formula & case & theory & remark & ΔBE(Al 2p) vs. defect-free bulk [eV] \\
\hline
AlN & interstitial N, charge -1, atom: Al with 5 N at 1.86 to 2.00 Å, 2.0 Å from the defect & PBEsol ΔSCF on r2SCAN geometries & such values missed their lab check, which had only other elements & -0.64 \\